DFT results

## rutile TiO2, (100) film at +2% biaxial strain, space group Pnn2, the ideal rutile cell's axes
DFT (LDA) results
remark: not checked against measurements; functionals disagree on how polar it is; the cell is polar, so this may be a frozen ferroelectric's response; undoped rutile TiO2 comes out much too soft
ionic polarization P_ion (nominal charges): 9.0 μC cm⁻²